Computed values

Q: What does HSE06 give for the Zn-N pair (ZnIn–NO) in bixbyite In2O3 (space group #206) (charge +1, spin 1/2, on the In site with 6 O at a mean 2.19 Å, about C1 symmetry, nucleus: In with 5 O at 2.16 to 2.20 Å and 1 N at 2.27 Å, 2.27 Å from the atom with the most spin) (remark: the isotropic part lacks core polarization)?
A: The principal ¹¹⁵In hyperfine value (smallest in size) is -102 MHz, the principal ¹¹⁵In hyperfine value (middle in size) is -112 MHz and the principal ¹¹⁵In hyperfine value (largest in size) is -115 MHz.